hydroxylated α-cristobalite SiO2(101) with 4.9 single silanols per nm², reaction O-VCl3* + H2O + H2O → O-VCl2(OH)* + HCl + H2O (co-reactant's ligand exchange; following O-H* + VCl4 → O-VCl3* + HCl; the grafted V is bonded to one O and one OH of the surface), 1.63 nm² cell | RPBE//r2SCAN+rVV10 (remark: r2SCAN+rVV10 missed its lab check on barriers) | activation barrier (from the adsorbed state): 0.82 eV | transition-state energy (relative to the separated reactants): -0.10 eV | reverse barrier (from the adsorbed products): 0.05 eV | overall barrier (largest rise from any state to a later one, desorption included): 0.87 eV
elementary step RhCl(PF3)2* + Si* ⟶ Rh(PF3)2* + SiCl* on Si-precovered Rh(211) at 4.5 Si per nm², 1.78 nm² cell | rev-vdW-DF2 (remark: this method missed its lab check on clean surfaces' barriers; a bond is so stretched that an adsorbate may be little more than its pieces; it may split as it lands) | activation barrier from the separately adsorbed reactants: 0.77 eV
mono-I-terminated Ge(100)-(2×1) (one I bonded to each dimer atom), etch step (*Ge)2(*GeI)GeI + HF(g) → (*Ge)2(*GeI)GeF + HI(g) (HF replacing I), 1.28 nm² cell | r2SCAN+rVV10 (remark: this method missed its lab check on barriers) | activation barrier (from the adsorbed state): 1.20 eV | transition-state energy (relative to the separated reactants): 0.97 eV | reverse barrier (from the adsorbed products): 0.84 eV
AlGa3P4 [P-43m], interstitial Li (Li_i), an ordered alloy | DD-RSH-CAM | distance from the Li atom to its nearest neighbour, P (charge +1): 2.38 Å
HCHO adsorbed on Ru(0001) precovered with 0.6 cymene per nm², 1.59 nm² cell, cymene: p-cymene | optB88-vdW//rev-vdW-DF2 (remark: the same calculation in rev-vdW-DF2 missed its lab check on clean surfaces) | adsorption energy (negative if bound): -1.44 eV
wurtzite-type ZnS with cadmium substituted on 16.7% of the cation sites, stress-free, one quasi-random Zn40Cd8S48 cell | DFT-HSE06 (remark: not checked against measurements) | longitudinal sound speed along c at open circuit: 5.61 km/s
MoI4* on Si-terminated Mo3Si(110) precovered with 17.7 Si*/nm², 1.35 nm² cell | optB88-vdW//rev-vdW-DF2 (remark: the same calculation in rev-vdW-DF2 missed its lab check on clean surfaces; the surface itself rearranges; it may split as it lands; the search may have missed a lower arrangement of the layer) | change in adsorption energy from the clean surface (positive if weaker): 0.68 eV
a single Ni adatom at an A step (with a square microfacet) of Re(0001) | transition-state theory on r2SCAN+rVV10 (remark: this method missed its lab check on barriers) | rate per path of hopping on the terrace (25 °C): 2.8e+06 s⁻¹ | rate per path of hopping on the terrace (100 °C): 4.8e+07 s⁻¹ | rate per path of hopping on the terrace (250 °C): 1.2e+09 s⁻¹ | rate per path of hopping on the terrace (400 °C): 7.5e+09 s⁻¹
the aqueous cleavage of the Si-N bond of Si(NHSiH3)(OH)2-NHSiH3 (a cluster model of silicon nitride) by H2F3⁻, 3 further explicit waters, etchant at 1 mol/L, associative path | r2SCAN-D4/SMD//B3LYP-D4 (remark: this method missed its lab check; the change with temperature is unreliable; ωB97M-V's Si-N barriers are far below those from measured etch rates) | log10 of the Eyring rate per bond in s⁻¹ (80 °C, 1 mol/L of etchant): 4.8
α-Al2O3, pair made of a Hf atom occupying an Al lattice site and a Hf atom occupying an Al lattice site (Hf_Al–Hf_Al), charge -1, spin 1/2, about Ci symmetry, nucleus: Al with 6 O at 1.83 to 1.99 Å, 3.23 Å from the atom with the most spin, mean of 2 alike | PBEsol on HSE06 geometries (remark: the isotropic part lacks core polarization) | isotropic ²⁷Al hyperfine coupling a: 26.2 MHz | axial ²⁷Al hyperfine coupling b (A∥ = a + 2b): 0.48 MHz
initially clean m-HfO2(001) with 11.4 HBr/nm² adsorbed (rearranged structure), removal of one surface atom as HfBr4(g), 1.05 nm² cell | r2SCAN+rVV10 (remark: not checked against measurements; a rebuilt layer, which a real surface needn't reach; an upper bound) | removal energy (at the easiest site found, with any ligands taken from the surface): 2.50 eV
monoclinic (P21/c) ZrO2 with Al on 12.5% of the cation sites and compensating vacancies on 3.12% of the O sites, with the dopants filling adjacent cation planes in turn, normal to the polar phase's c axis, stress-free, Zr28Al4O62 cell | r2SCAN+rVV10 (remark: the monoclinic phase is strongly distorted) | mean Born effective charge of Al: 3.29 e | mean Born effective charge of Zr: 5.18 e | mean Born effective charge of O: -2.55 e
Si(100)-(2×1), with one H on each dimer atom, band of the C-C stretch of CH bonded to two C and Ru (mixed with the bend of CH bonded to two C and Ru; the 2nd highest in wavenumber of 3 such; one mode per cell) at the reacting site after the step Si-H* + Ru(EtCp)(dmpd) → Si-Ru(EtCp)* + Hdmpd (dmpd = 2,4-dimethylpentadienyl), 1.2 nm² cell | rev-vdW-DF2 (remark: the product may have lower forms) | harmonic wavenumber: 1385 cm-1
a Si vacancy near the interface of Al2O3 on 4H-SiC(0001), 4.0 Å into the 4H-SiC from interface 2, the C face, (000-1), of 4H-SiC against Al2O3, at a site bonded to 4 C | TASK (remark: one site in one model; the defect moves or rebonds away from this site; includes a wider rearrangement of the stack; involves a charge that breaks a bond of the interface's own; the same calculation in HSE06 missed its lab check) | effective correlation energy U (charge +1): -0.01 eV
In-Zn-O in the amorphous phase (In:Zn at. ratio 1:3), In atom (with a share of the trapped electrons; neighbours O at 2.12, 2.23, 2.26, 2.26 and 2.45 Å; nearest metal In at 3.04 Å; 2.0 Å from the defect) at an O vacancy (charge 0; the missing O was bonded to 2 In and 2 Zn; nearest metals In at 1.5 Å, In at 2.0 Å, Zn at 2.5 Å, Zn at 2.9 Å and Zn at 3.0 Å) | LAK on r2SCAN geometries (remark: such values missed their lab check, which had only other elements; a learned potential made the glass; includes a lasting rearrangement of the glass) | quadrupole coupling C_Q of ¹¹⁵In: -211 MHz | field-gradient asymmetry η: 0.68
aqueous cleavage of the Si-O bond of SiF-O at a corner of the prism Si6O9, on the edge between its two triangles, whose other corners bear H (a cluster model of SiO2) by acid hydrolysis with H3O⁺, 3 further explicit waters, etchant at 1 mol/L, associative path | ωB97M-V/SMD//B3LYP-D4 (remark: this method missed its lab check; a structure keeps a stray imaginary mode; probably too high, as the hydronium must stay beside the bond) | Gibbs energy of the fourth transition state relative to the separated reactants (Si-O breaks, 25 °C): 101.9 kJ/mol